DD-PBE0 on HSE06 geometries run on 4H-SiC (space group P63mc), O on C's site next to S on C's site, 4H polytype, charge +1, spin 1/2, on the hexagonal site of C and the hexagonal site of C, about C1 symmetry (remark: probably depends on the cell's size; sensitive to the k-mesh) finished: net spin on all the C atoms = 0.23 electrons, net spin on all the O atoms = 0.03 electrons, net spin on all the S atoms = 0.03 electrons, net spin on all the Si atoms = 0.72 electrons
r2SCAN+rVV10 with HSE06 band edges run on hexagonal CdS, Ir(Cd) defect (remark: spin-orbit coupling matters here, and is left out; less sure for a partly filled d or f shell; a charge may not be stable; an unsure finite-size correction) finished: transition level above valence band (+3/+2) = 0.05 eV, transition level below conduction band (+3/+2) = 2.18 eV
r2SCAN ΔSCF on HSE06 geometries run on Si₃N₄ on polar Al₀.₂₅Ga₀.₇₅N surfaces, Ga atom (bonded to 1 H at 1.90 Å and 4 N at 1.93 to 2.02 Å; bonded to the added H; 3.3 Å into the Al0.25Ga0.75N from the interface at the metal face (0001) of Al0.25Ga0.75N) at interstitial H (charge -1; 2.6 Å into the Al0.25Ga0.75N from the interface at the metal face (0001) of Al0.25Ga0.75N) in a stack (remark: atoms' shifts narrowly missed their lab check; one small model of the interface) finished: core-level Ga 2p binding-energy shift (relative to the mean line inside the Al0.25Ga0.75N without the defect) = -0.85 eV
HISS run on InGaZnO₄ (space group P2/m), Oᵢ–W(In) center, with its cations ordered, on the In site with 6 O neighbours at a mean 2.19 Å, net spin 0 μB at charge +3 and 1 μB at charge +2, in a metastable form at charge +2 (remark: one charge is never the lowest (negative U); such values missed their lab check) finished: emission width at 0 K (hole capture at charge +2) = 0.45 eV
RPBE//r2SCAN+rVV10 run on RuAl(110) with a terrace Br coverage of 1.0 nm⁻², etch step *RuBr + *Br → RuBr2(g) (the Ru is an adatom, and takes Br from the terrace), 1.00 nm² cell (remark: not checked against measurements; its electronic state is in doubt; r2SCAN+rVV10's magnetism here may be an artefact; the open-shell product is less sure) finished: reaction energy (to the separated products) = 3.85 eV, desorption energy of the gaseous product = 3.55 eV
DFT (PBEsol) run on Ru on an interfacial Si site (coincidence interface, Si-terminated CoSi₂(111) / β-Si₃N₄(0001)), one solute atom per 0.49 nm², matched at 4:1 surface cells, rotated by 0°, Si3N4 strained by -1.2% and -1.2% (remark: the same calculation in r2SCAN missed its lab check; an idealized interface, with no sites tried inside the Si3N4; depends on the coverage, as the cell is narrow; the fracture surfaces are metastable) finished: Rice-Wang change in the work of separation per solute atom (negative if embrittling) (solute on the CoSi2 fracture surface) = -0.39 eV
r2SCAN+rVV10//rev-vdW-DF2 run on Ni(iPr-amd) adsorbed on Al-terminated NiAl(100), iPr-amd: N,N'-diisopropylacetamidinate (remark: the same calculation in rev-vdW-DF2 missed its lab check) finished: formation energy (against Ni(s), CH4(g), NH3(g) and H2(g)) = 4.89 eV
PBEsol ΔSCF on r2SCAN+rVV10 geometries run on OH-terminated amorphous Al₂O₃ (7.2 OH nm⁻²), F atom (bonded to Cl; one of 2 alike) of intact adsorbed ClF3, coverage 0.90 per nm² (remark: not checked against measurements; one small patch, and a learned potential made the glass; the surface is metastable, as it has a lower form; at best metastable, as a reacted form is lower; less sure, as electrons probably drifted into a level that the hole pulls down) finished: core-level F 1s binding-energy shift (relative to F bonded to Cl in gaseous ClF3, a mean over 2 such atoms) = -2.88 eV
r2SCAN molecular dynamics run on WSe₂ (monolayer), one impact of a neutral 35 eV Ar atom, incident along the normal, on a line that passes 0.51 Å from Se at the top and 1.48 Å from W 1.7 Å below the top, slab at 0 K, depths below the host's highest atom, negative above it (remark: one trajectory, not a mean) finished: kinetic energy of the projectile (at 45.1 fs) = 7.34 eV, kinetic energy of the projectile (at 55.9 fs) = 8.06 eV, kinetic energy of the projectile (at 66.1 fs) = 9.04 eV, kinetic energy of the projectile (at 75.8 fs) = 9.31 eV, kinetic energy of the projectile (at 85.5 fs) = 9.34 eV
RPBE//rev-vdW-DF2 run on Al(CH3)3 adsorbed on Al-terminated γ-TiAl(110) precovered with 8.8 CH3 per nm², 1.37 nm² cell (remark: the same calculation in rev-vdW-DF2 missed its lab check on clean surfaces; the surface itself rearranges; an adsorbed state may be short-lived; it may split as it lands; the layer has a lower arrangement that the search missed; the search may have missed a lower arrangement of the layer; may include a further rebuilding of the surface; the layer is metastable) finished: adsorption energy (negative if bound) = 0.16 eV
r2SCAN on HSE06 geometries run on tetragonal SrTiO₃, Ru(Ti) defect, charge +1, spin 3/2, about C1 symmetry, nucleus: O with 1 Ru at 1.90 Å, 1 Ti at 2.09 Å and 2 Sr at 2.72 Å, 1.9 Å from the atom with the most spin (remark: some of the distortion may be the host's own) finished: quadrupole coupling eQVzz/h of ¹⁷O = -4.16 MHz, net spin on the atom (in its Voronoi cell) = 0.185 electrons
HISS run on O interstitial near the amorphous Al₂O₃/monolayer MoS₂ interface, 2.1 Å into the amorphous Al2O3 from interface 1, bonded to 1 Al + 1 O at charge +2, bonded to 2 Al + 1 H at charge -2 (remark: one site in one model; a metastable level in HSE06; the defect moves or rebonds away from this site; the same calculation in HSE06 missed its lab check) finished: transition level above valence band of monolayer MoS2 (0/-1) = 1.95 eV, transition level above valence band of monolayer MoS2 (-1/-2) = 0.60 eV